Task: estimate the AM05 result for a substitutional lanthanum impurity at the scandium site (La_Sc) (14-fold site) in orthorhombic Sc3CAs in Cmcm (dopant: La, 8.33%).
Answer: density of states within about 0.4 eV of the Fermi level 0.798 states/eV per atom

Task: estimate the r2SCAN+SOC result for rhombohedral In5Al2N3As4 in R3m.
Answer: density of states within about 0.4 eV of the Fermi level 0.073 states/eV per atom

Task: estimate the r2SCAN result for orthorhombic Ca5Ag2Al in Fmmm.
Answer: density of states within about 0.4 eV of the Fermi level 0.627 states/eV per atom

Q: What does PBEsol give for orthorhombic Nb4AgAu11 in Amm2 (middle dopant pair)?
A: The density of states within about 0.4 eV of the Fermi level is 0.541 states/eV per atom and the interaction energy of the pair (negative for attraction) is -0.009 eV.

Task: estimate the HISS result for a substitutional gallium impurity at the indium site (Ga_In) in orthorhombic Pt8In2P in Cmmm (1-in-6 replacement).
Answer: density of states within about 0.4 eV of the Fermi level 0.348 states/eV per atom

Q: What does HSE06 give for Hf6InSb in Pm-3?
A: The density of states within about 0.4 eV of the Fermi level is 0.837 states/eV per atom.

Task: estimate the MVS result for Ti2Al in P63/mmc.
Answer: density of states within about 0.4 eV of the Fermi level 0.917 states/eV per atom

Task: estimate the r2SCAN result for a substitutional zirconium impurity at the tungsten site (Zr_W) (site 1 of 3) in hexagonal W5Mo2C7 in P-6m2 (dopant: Zr, 20%).
Answer: density of states within about 0.4 eV of the Fermi level 0.288 states/eV per atom